the W monomer on Cu(111) with a quarter of the first-layer atoms replaced by Ge was studied in r2SCAN+rVV10 (remark: this method missed its lab check on metal adatoms; functionals disagree on its spin; the added element's arrangement is assumed; one such structure, met by chance), where its adsorption energy vs. the gas-phase atom in the incorporated or restructured geometry equals -5.820 eV.
a single Mn atom adsorbed at the B step edge (triangular microfacet) of Al(111) was studied in r2SCAN+rVV10 (remark: this method missed its lab check on metal adatoms; one such structure, met by chance), where its adsorption energy vs. the gas-phase atom in the incorporated or restructured geometry equals -3.367 eV.